DFT results

| formula | space group | functional | remark | result |
|---|---|---|---|---|
| GaAs (100) covered by SnF₄ (001) | - | r2SCAN+rVV10 with HSE06 band edges | - | valence offset (film less substrate) -4.92 eV; conduction offset (film less substrate) -0.683 eV |
| K₂MgH₄ (001) with a W₂B (001) overlayer | - | r2SCAN+rVV10 | this method failed a lab check: work of separation | work of separation 0.852 J/m² |
| NiV/a-Al₂O₃ interface | - | r²SCAN | a learned potential made the glass | work function of the parted electrode 4.17 eV; unrelaxed work of separation 2.14 J/m² |
| Fm-3m Au(110) on R-3m CdCN2(01-12) | - | r2SCAN+rVV10 | this method failed a lab check: work of separation | work of separation 0.881 J/m² |
| BiFeO₃ (112̄0) covered by rhombohedral LaAlO₃ (101̄4) | - | r2SCAN+rVV10 with HSE06 band edges | - | valence offset (film less substrate) -0.799 eV; conduction offset (film less substrate) 1.06 eV |
| F-43m TiCoSb(110) on P2/c ScTaO4(110) | - | r2SCAN+rVV10 | - | work of separation 1.23 J/m²; shortest distance across 1.91 Å; interface dipole 0.294 eV |
| rhombohedral Al₂O₃ (011̄2) with an Au (111) overlayer | - | r2SCAN+rVV10 | this method failed a lab check: work of separation | work of separation 0.884 J/m² |
| junction between KNbO₃ and Ba₀.₅Sr₀.₅Hf₀.₂₅Ti₀.₇₅O₃ (substrate: SrTiO₃(001)) | - | a dielectric-dependent hybrid with spin–orbit coupling | - | hole barrier from the first layer into the second -0.123 eV; calculated first layer's gap 2.98 eV; calculated second layer's gap 3.63 eV |
| AlN (101̄0) with an InN (101̄0) overlayer | - | r2SCAN+rVV10 | - | work of separation 1.92 J/m²; shortest distance across 1.55 Å; interface dipole 0.315 eV |
| KCl (100) covered by LaBO₃ (101) | - | r2SCAN+rVV10 with HSE06 band edges | - | valence offset (film less substrate) 0.736 eV; conduction offset (film less substrate) 0.876 eV |
| cubic SrZrO₃ (100) with a Cu₁₅Si₄ (100) overlayer | - | r2SCAN+rVV10 | this method failed a lab check: work of separation | work of separation 1.54 J/m² |
| GaS (0001) with a CsN₃ (112) overlayer | - | r2SCAN+rVV10 | - | work of separation 0.231 J/m²; shortest distance across 3.41 Å; interface dipole -0.250 eV |
| Ge (100) with a CaNb₂O₄ (100) overlayer | - | r2SCAN+rVV10 | - | work of separation 1.21 J/m²; shortest distance across 2.71 Å; interface dipole -0.749 eV |
| P4/nmm InBi(102) on P42/mnm Bi2MgO6(101), fit 2 | - | r2SCAN+rVV10 | this method failed a lab check: work of separation | work of separation 2.36 J/m² |
| Pm-3n V3Sn(100) on Pm-3m HfRu(100) | - | r2SCAN+rVV10 | - | work of separation 4.62 J/m²; shortest distance across 2.46 Å; contact potential -0.148 eV |
| AlInN₂ (110) [wurtzite (10-10)] with an Au (111) overlayer | - | r2SCAN+rVV10 | - | shortest distance across 2.25 Å; interface dipole 0.744 eV |
| Fm-3m Pt(111) on I4122 CdAs2(100), fit 2 | - | r2SCAN+rVV10 | - | shortest distance across 2.35 Å; interface dipole 2.10 eV |
| Fm-3m Pt(100) on Pm-3m KTaO3(100) | - | r2SCAN+rVV10 with HSE06 band edges | this method failed a lab check: a barrier's change between two metals on one substrate | electron barrier 0.317 eV; hole barrier 3.11 eV |
| Pm-3m PdCu3(100) on I4mm BaSrTi2O6(110) [perovskite (100)] | - | r2SCAN+rVV10 | this method failed a lab check: work of separation | work of separation 1.41 J/m² |
| R-3m MoB2(10-14) on Pnma BaCu2Se2(100) | - | r2SCAN+rVV10 | - | shortest distance across 2.05 Å; interface dipole 0.0479 eV |
| InO | I4/mmm, tetragonal | r²SCAN | - | volume 18 Å³/atom |
| Ba₂HfS₄ (001) with a MgIn₂S₄ (100) overlayer | - | r2SCAN+rVV10 | - | work of separation 0.601 J/m²; shortest distance across 2.46 Å; interface dipole 1.39 eV |
| stack with a mixed oxide of boron (75%) and lutetium (25%) between amorphous SiO₂ and amorphous HfO₂ | - | r²SCAN | a learned potential made the glass | threshold shift -0.133 V; added thickness 2.23 Å; energy per cation from its crystalline oxide 0.107 eV |
| BaMg₂Bi₂ (101̄1) covered by LuNbO₄ (110), coincidence cell 2 | - | r2SCAN+rVV10 with HSE06 band edges | - | valence offset (film less substrate) -4.44 eV; conduction offset (film less substrate) 0.197 eV |